LAK on r²SCAN geometries predicts that an In atom (bonded to 5 O at 2.07 to 2.21 Å) in melt-quenched amorphous InGaZnO4 (quench rate 3 K/ps) (pristine structure from quench run 7) (remark: such values missed their lab check, which had only other elements; a learned potential made the glass) has a C_Q(¹¹⁵In) of 148 MHz.